Compound & Symmetry & Case & Theory & Remark & Result \\
\hline
ordered In$_{0.5}$Ga$_{1.5}$NAs & Pm & Se substitutional on As (next to 3 Ga and 1 In), 1 in 8 & r2SCAN+SOC & - & N(E) within ~0.4 eV of E$_{F}$ 0.069 states/eV per atom \\
Fe$_{3}$Co$_{3}$Ni$_{2}$ & Fmmm & - & GGA-PBEsol & doubtful & N(E) within ~0.4 eV of E$_{F}$ 1.093 states/eV per atom; spin polarisation near the Fermi level -26.80 % \\